{"formula": "tetragonal B2CS", "sg": "I-42d, No. 122", "xc": "r²SCAN", "elastic constant (C11) [GPa]": 474, "elastic constant (C12) [GPa]": 72.1, "elastic constant (C13) [GPa]": 98.2, "elastic constant (C33) [GPa]": 494, "elastic constant (C44) [GPa]": 251, "elastic constant (C66) [GPa]": 237}
{"formula": "cubic Gd16Ir4In4O", "sg": "F-43m, No. 216", "xc": "r²SCAN", "elastic constant (C11) [GPa]": 112, "elastic constant (C12) [GPa]": 47.3, "elastic constant (C44) [GPa]": 29.8}
{"formula": "tetragonal Sc4Pt3Al16", "sg": "P4/mmm, No. 123", "xc": "r²SCAN", "elastic constant (C11) [GPa]": 183, "elastic constant (C12) [GPa]": 86.2, "elastic constant (C13) [GPa]": 58.6, "elastic constant (C33) [GPa]": 209, "elastic constant (C44) [GPa]": 44.4, "elastic constant (C66) [GPa]": 92.5}
{"formula": "TiVMo4", "sg": "C2/m", "xc": "r²SCAN", "elastic constant (C46) [GPa]": 1.0}
{"formula": "tetragonal Cu2Ga3Al", "sg": "P-4m2, No. 115", "xc": "r²SCAN", "elastic constant (C11) [GPa]": 159, "elastic constant (C12) [GPa]": 50.8, "elastic constant (C13) [GPa]": 79.3, "elastic constant (C33) [GPa]": 139, "elastic constant (C44) [GPa]": 55.2, "elastic constant (C66) [GPa]": 29.8}
{"formula": "orthorhombic BrCl", "sg": "Cmcm, No. 63", "xc": "r2SCAN+rVV10", "elastic constant (C44) [GPa]": 12.3, "elastic constant (C55) [GPa]": 7.4, "elastic constant (C66) [GPa]": 5.9}
{"formula": "monoclinic GeIrSe", "sg": "P2_1/c, No. 14", "xc": "r²SCAN", "elastic constant (C44) [GPa]": 84.9, "elastic constant (C55) [GPa]": 78.8, "elastic constant (C66) [GPa]": 102, "elastic constant (C15) [GPa]": 7.1, "elastic constant (C25) [GPa]": -18.1, "elastic constant (C35) [GPa]": -22.0}
{"formula": "trigonal La2Pt6Si", "sg": "P-3m1, No. 164", "xc": "r²SCAN", "elastic constant (C11) [GPa]": 251, "elastic constant (C12) [GPa]": 118, "elastic constant (C13) [GPa]": 116, "elastic constant (C33) [GPa]": 223, "elastic constant (C44) [GPa]": 35.3, "elastic constant (C14) [GPa]": 11.3}
{"formula": "monoclinic (C2H6OS)(CHBr3)", "sg": "Cc, No. 9", "xc": "r2SCAN+rVV10", "elastic constant (C46) [GPa]": 1.5}
{"formula": "monoclinic RbScGeSe3", "sg": "P2_1/m, No. 11", "xc": "r2SCAN+rVV10", "elastic constant (C11) [GPa]": 45.1, "elastic constant (C12) [GPa]": 13.8, "elastic constant (C13) [GPa]": 18.7, "elastic constant (C22) [GPa]": 84.1, "elastic constant (C23) [GPa]": 15.4, "elastic constant (C33) [GPa]": 51.3}
{"formula": "Sc2MgPt4In", "sg": "P4/mmm", "xc": "r²SCAN", "elastic constant (C11) [GPa]": 227, "elastic constant (C12) [GPa]": 73.6, "elastic constant (C13) [GPa]": 154, "elastic constant (C33) [GPa]": 124, "elastic constant (C44) [GPa]": 68.0, "elastic constant (C66) [GPa]": 9.5}
{"formula": "SrIr3Si2", "sg": "P6/mmm", "xc": "r²SCAN", "elastic constant (C11) [GPa]": 314, "elastic constant (C12) [GPa]": 80.7, "elastic constant (C13) [GPa]": 149, "elastic constant (C33) [GPa]": 351, "elastic constant (C44) [GPa]": 107}
{"formula": "hexagonal LuNbN2", "sg": "P6_3/mmc, No. 194", "xc": "r²SCAN", "elastic constant (C11) [GPa]": 499, "elastic constant (C12) [GPa]": 146, "elastic constant (C13) [GPa]": 128, "elastic constant (C33) [GPa]": 547, "elastic constant (C44) [GPa]": 189}
{"formula": "BaVO3", "sg": "C2221", "xc": "r2SCAN+U", "elastic constant (C11) [GPa]": 215, "elastic constant (C12) [GPa]": 71.4, "elastic constant (C13) [GPa]": 49.9, "elastic constant (C22) [GPa]": 256, "elastic constant (C23) [GPa]": 59.6, "elastic constant (C33) [GPa]": 271}
{"formula": "La2Ru2Ga3", "sg": "P-1", "xc": "r²SCAN", "elastic constant (C11) [GPa]": 159, "elastic constant (C12) [GPa]": 79.0, "elastic constant (C13) [GPa]": 89.7, "elastic constant (C22) [GPa]": 142, "elastic constant (C23) [GPa]": 63.1, "elastic constant (C33) [GPa]": 137}
{"formula": "KC4N3", "sg": "P-1", "xc": "r²SCAN", "elastic constant (C24) [GPa]": 0.5, "elastic constant (C25) [GPa]": -0.7, "elastic constant (C26) [GPa]": -0.5, "elastic constant (C34) [GPa]": 0.4, "elastic constant (C35) [GPa]": -2.9, "elastic constant (C36) [GPa]": 0.7}
{"formula": "KIrF6", "sg": "R-3", "xc": "r²SCAN", "elastic constant (C15) [GPa]": 0.4}
{"formula": "Sc6As2PSe3", "sg": "C2/m", "xc": "r²SCAN", "elastic constant (C11) [GPa]": 190, "elastic constant (C12) [GPa]": 36.0, "elastic constant (C13) [GPa]": 39.4, "elastic constant (C22) [GPa]": 169, "elastic constant (C23) [GPa]": 67.7, "elastic constant (C33) [GPa]": 162}
{"formula": "orthorhombic Ti12SnSb3", "sg": "Pmmm, No. 47", "xc": "r²SCAN", "elastic constant (C44) [GPa]": 54.7, "elastic constant (C55) [GPa]": 54.8, "elastic constant (C66) [GPa]": 53.7}
{"formula": "brannerite-type MgV2O6", "xc": "r²SCAN", "elastic constant (C11) [GPa]": 117, "elastic constant (C12) [GPa]": 86.5, "elastic constant (C13) [GPa]": 22.8, "elastic constant (C22) [GPa]": 210, "elastic constant (C23) [GPa]": 76.7, "elastic constant (C33) [GPa]": 85.6}
{"formula": "monoclinic Li7Sn3", "sg": "P2_1/m, No. 11", "xc": "r²SCAN", "elastic constant (C44) [GPa]": 11.9, "elastic constant (C55) [GPa]": 40.2, "elastic constant (C66) [GPa]": 38.8, "elastic constant (C15) [GPa]": -17.1, "elastic constant (C25) [GPa]": 8.1, "elastic constant (C35) [GPa]": 8.1}
{"formula": "monoclinic La3AuAl3", "sg": "C2/m, No. 12", "xc": "r²SCAN", "elastic constant (C44) [GPa]": 36.2, "elastic constant (C55) [GPa]": 9.2, "elastic constant (C66) [GPa]": 20.6, "elastic constant (C15) [GPa]": -4.6, "elastic constant (C25) [GPa]": -0.3, "elastic constant (C35) [GPa]": -8.9}
{"formula": "monoclinic CuPd2O5", "sg": "C2/c, No. 15", "xc": "r²SCAN", "elastic constant (C11) [GPa]": 319, "elastic constant (C12) [GPa]": 166, "elastic constant (C13) [GPa]": 126, "elastic constant (C22) [GPa]": 327, "elastic constant (C23) [GPa]": 124, "elastic constant (C33) [GPa]": 265}
{"formula": "monoclinic BaSb2B4O12", "sg": "C2/c, No. 15", "xc": "r²SCAN", "elastic constant (C46) [GPa]": 29.4}